BLYP predicts that the (100) face of monoclinic InScO3 (indium scandium oxide) (space group C2/m) (11.5 Å film) has an electron affinity χ of 3.9 eV.

PBE predicts that monoclinic Cs2Ni2PdSe4 (cesium nickel palladium selenide) (space group C2/m) (remark: doubtful) has a mh* (harmonic average over directions) of 1.757 mₑ.

LDA predicts that B2 ScAg has a mean density of states in a window of roughly ±0.2 eV centred on EF of 0.876 states/eV per atom and a mean carrier speed at the Fermi energy of 4.270 10⁵ m/s.

PBE+D3(BJ) predicts that a nanosheet of triclinic NbMoWS6 (niobium molybdenum tungsten sulfide) (space group P1) (1 layer) has an average nearest-neighbor distance of 2.415 Å, an out-of-plane distance between the outermost atoms of 3.115 Å and a lattice parameter a of 5.579 Å.

PW91 gives the (11-20) face of trigonal ScGaN2 (scandium gallium nitride) (space group P3m1) (8.4 Å film) an electron affinity χ of 2.6 eV.

PBEsol predicts that a (110)-oriented beta1-NiZn surface (space group P4/mmm) (9.4 Å film) has a surface energy γ of 1.9 J m⁻².

PET-MAD-S 1.6 (machine-learned potential) gives neutral interstitial H in monoclinic Pt3PdSi4 (platinum palladium silicide) (space group Pm) (32-atom cell, from the pure elements) an E_form of 1.5 eV.

rev-vdW-DF2 gives a sheet of HfSnS2Se2 (space group Pm) (1 layer) (remark: doubtful: it includes the strain energy of another functional's geometry) an E_form of -0.8 eV atom⁻¹.